First-principles data

tantalum molybdenum sulfide (TaMoS4) (space group Pmma) was studied in DFT (r2SCAN), where its max. atomic moment equals 0.27 μB, its spontaneous magnetization equals 0.00 T and its energy change from FM to the most stable non-FM ordering equals -13.4 meV per magnetic atom.
Within r2SCAN+U, tetragonal perovskite PbVO3 is found to have a max. atomic moment of 0.71 μB, a spontaneous magnetization of 0.00 T and an energy change from FM to the most stable non-FM ordering of -16 meV per magnetic atom.
Within DFT (r2SCAN), the Ni-Be compound Ni5Be (space group Cmmm) is found to have a max. atomic moment of 0.59 μB, a spontaneous magnetization of 0.48 T, an abs((N_↑ − N_↓)/(N_↑ + N_↓)) at E_F of 56 % and an energy change from FM to the most stable non-FM ordering of 21 meV per magnetic atom.
the Dy-Mg-Co-Ni compound DyMgCo3Ni (space group R3m) was studied in DFT (r2SCAN) (remark: 4f moments left out), where its max. atomic moment equals 1.65 μB, its spontaneous magnetization equals 0.57 T, its abs((N_↑ − N_↓)/(N_↑ + N_↓)) at E_F equals 63 % and its energy change from FM to the most stable non-FM ordering equals 6 meV per magnetic atom.
U2SbAs3 (space group P-4m2) was studied in DFT (r2SCAN), where its max. atomic moment equals 2.00 μB, its spontaneous magnetization equals 0.00 T, its abs((N_↑ − N_↓)/(N_↑ + N_↓)) at E_F equals 0.0 % and its energy change from FM to the most stable non-FM ordering equals -22 meV per magnetic atom.
Within DFT (r2SCAN), manganese nickel antimonide (Mn4Ni5Sb4) (space group R3m) is found to have a max. atomic moment of 3.94 μB, a spontaneous magnetization of 0.93 T, an abs((N_↑ − N_↓)/(N_↑ + N_↓)) at E_F of 32 % and an energy change from FM to the most stable non-FM ordering of 16 meV per magnetic atom.
the Ba-Rh-Pt compound Ba2RhPt2 (space group Cmce) was studied in DFT (r2SCAN) (remark: the magnetic order is undecided), where its max. atomic moment equals 0.28 μB, its spontaneous magnetization equals 0.04 T, its abs((N_↑ − N_↓)/(N_↑ + N_↓)) at E_F equals 43 % and its energy change from FM to the most stable non-FM ordering equals -0.7 meV per magnetic atom.
the Na-Hf-Pt-Pb compound NaHf4PtPb2 (space group I4/mcm) was studied in DFT (r2SCAN), where its max. atomic moment equals 0.05 μB, its spontaneous magnetization equals 0.02 T and its abs((N_↑ − N_↓)/(N_↑ + N_↓)) at E_F equals 2 %.
erbium nickel iodide (Er2Ni2I) (space group P63/mmc) was studied in DFT (r2SCAN) (remark: 4f moments left out), where its max. atomic moment equals 0.09 μB, its spontaneous magnetization equals 0.01 T and its abs((N_↑ − N_↓)/(N_↑ + N_↓)) at E_F equals 23 %.
Within r2SCAN+rVV10, PaGeSe (space group I4/mmm) (remark: the magnetic order is undecided) is found to have a max. atomic moment of 0.22 μB, a spontaneous magnetization of 0.05 T, an abs((N_↑ − N_↓)/(N_↑ + N_↓)) at E_F of 32 % and an energy change from FM to the most stable non-FM ordering of 1 meV per magnetic atom.
Within DFT (r2SCAN), PaPd2Bi (space group Fm-3m) (remark: the magnetic order is undecided) is found to have a max. atomic moment of 0.34 μB, a spontaneous magnetization of 0.00 T, an abs((N_↑ − N_↓)/(N_↑ + N_↓)) at E_F of 0.0 % and an energy change from FM to the most stable non-FM ordering of 0.0 meV per magnetic atom.
Within r2SCAN+rVV10, yttrium chloride (YCl) (space group R-3m) (remark: the magnetic order is undecided) is found to have a max. atomic moment of 0.27 μB, a spontaneous magnetization of 0.18 T, an abs((N_↑ − N_↓)/(N_↑ + N_↓)) at E_F of 81 % and an energy change from FM to the most stable non-FM ordering of 1 meV per magnetic atom.
europium nickel phosphide (EuNiP) (space group P-6m2) was studied in DFT (r2SCAN), where its max. atomic moment equals 6.68 μB, its spontaneous magnetization equals 1.39 T, its abs((N_↑ − N_↓)/(N_↑ + N_↓)) at E_F equals 69 % and its energy change from FM to the most stable non-FM ordering equals 18 meV per magnetic atom.
Within DFT-PBEsol, the Mg-V-Ir compound MgVIr2 (space group Fm-3m) (remark: the magnetic order is undecided) is found to have a max. atomic moment of 0.68 μB, a spontaneous magnetization of 0.18 T, an abs((N_↑ − N_↓)/(N_↑ + N_↓)) at E_F of 77 % and an energy change from FM to the most stable non-FM ordering of 1 meV per magnetic atom.
CsNi2S2 (space group I4/mmm) was studied in DFT-PBE, where its max. atomic moment equals 0.49 μB, its spontaneous magnetization equals 0.15 T, its abs((N_↑ − N_↓)/(N_↑ + N_↓)) at E_F equals 1 % and its energy change from FM to the most stable non-FM ordering equals 0.0 meV per magnetic atom.
thorium uranium selenide (ThUSe2) (space group P4/mmm) was studied in DFT (r2SCAN), where its max. atomic moment equals 2.64 μB, its spontaneous magnetization equals 0.00 T, its abs((N_↑ − N_↓)/(N_↑ + N_↓)) at E_F equals 0.0 % and its energy change from FM to the most stable non-FM ordering equals -29 meV per magnetic atom.